Calculated properties

| Compound | Method | Result |
|---|---|---|
| Pd/Rh/Ag(111) at −1.5% strain | RPBE | centre of gravity of the d band -1.87 eV |
| Cu/Rh/Pt(111) surface | VASP (RPBE) | centre of gravity of the d band -1.90 eV; energy change of the most favourable swap with the second atomic layer -0.01 eV; residual of OH from the linear scaling relationship (LSR) -0.45 eV; oxygen reduction reaction (ORR) overpotential 1.67 V |